Simulation summary

* amorphous Se₅₁Ge₃₅Sb₁₄: r2SCAN+rVV10 (remark: a learned potential made the glass) density 4.87 g/cm3
* Fe₆₆B₂₆Ga₈ glass: r²SCAN (remark: a learned potential made the glass) density 7.26 g/cm3
* amorphous SiO₂-Sc₂O₃ (molar ratio 93:7): a learned potential density 2.323 g/cm3, number density 67.039 atoms/nm³, average coordination number of the cations 4.139
* amorphous Si41Ta36Mg23 oxynitride with 7% N: a learned potential density 4.621 g/cm3, number density 71.602 atoms/nm³, average coordination number of the cations 4.711
* amorphous Hf₀.₆Si₀.₄O₀.₈N₀.₈: r2SCAN+rVV10 (remark: a learned potential made the glass) density 7.28 g/cm3
* amorphous Si₄₄Te₃₇Ge₁₉: r2SCAN+rVV10 (remark: a learned potential made the glass) density 4.24 g/cm3
* amorphous Al₂O₃–SiO₂–Ta₂O₅ (48.4 mol% Al₂O₃, 41.3 mol% SiO₂, 10.3 mol% Ta₂O₅): r2SCAN+rVV10 (remark: a learned potential made the glass) density 3.80 g/cm3
* amorphous Zr₀.₆₇Hf₀.₃₃O₁.₀₄N₀.₆₄: r2SCAN+rVV10 (remark: a learned potential made the glass) density 6.934 g/cm3, elastic modulus 146.859 GPa, average coordination number of the cations 6.027, average distance between bonded atoms 2.145 Å, ΔE_form -2.864 eV/atom